Task: estimate the HSE06 result for MoSiGe (P3212) (at 6 GPa).
Answer: volumetric strain -2.662 %